diamond cubic Si (space group Fd-3m), interstitial Y, charge +1, spin 1, about C3v symmetry, nucleus: Si with 4 Si at 2.31 to 2.55 Å and 1 Y at 2.57 Å, 2.57 Å from the atom with the most spin, mean of 3 alike by HSE06 (remark: the ground state is unsure; the isotropic part lacks core polarization) -> weakest principal silicon-29 hyperfine coupling -35.8 MHz, ²⁹Si principal hyperfine coupling constant (intermediate in magnitude) -36.2 MHz, silicon-29 hyperfine interaction along the principal axis of strongest coupling -41.2 MHz